Simulation summary

SrCdW2O8 [I-4] by r²SCAN (remark: doubtful) => hole effective mass m_h* harmonically averaged over directions 2.368 m0
Mg₃Ni₂PdGa₃ [P-6, #174], +2% uniaxial strain along [11-20], other dimensions held by optPBE-vdW (remark: doubtful: it relaxed to a cell whose proportions differ from the given one's by over 8%) => density of states N(E) averaged over approximately E_F ± 0.2 eV 0.466 states/eV per atom, strain-induced change in total energy 2.232 meV per atom, axial stress under uniaxial loading (tensile positive) 2.311 GPa
V9Mo4 [R-3m] by HSE => computed band-gap energy 0.0 eV
L12 TiPd₃ [Pm-3m, #221] by r²SCAN (remark: doubtful: the average over energy may be far from the value at the Fermi level itself, and can even change the other way) => density of states N(E) averaged over approximately E_F ± 0.4 eV 0.822 states/eV per atom
TaIr₃Al₂ [P4/mmm, #123] by SG4 => ΔH_f -0.9 eV/atom
TaNb₂VO₁₀ [Cm, #8] by r²SCAN => smallest first-neighbour distance of niobium 1.865 angstrom, maximum first-shell Nb–neighbour separation r_max 2.234 angstrom
W2TiSe6 [P-6m2] by HISS => computed band-gap energy 0.2 eV
Nb₅Ta₄Co [P4/mmm, #123] by r²SCAN => V/N 17 Å3/atom
FeAuAs₄ [P2/m, #10] by SevenNet-l3i5 (machine-learned potential) (remark: doubtful: it relaxed to a cell whose proportions differ from the given one's by over 8%; without LO-TO splitting) => ω_max(Γ) 323 cm⁻¹
K4NiO4 [C2/m], spins alternating (010) planes by r²SCAN => maximum local spin moment 0.967 μ_B, energy with respect to the ferromagnetically initialized state 1.72 meV per Ni atom
MgZnSe₂ [R3m, #160] by DFT-LDA => hole effective mass m_h* harmonically averaged over directions 0.327 m0
RaSr₂Hg₆As₆ [P-31m, #162] by MS0 => ΔH_f -0.5 eV/atom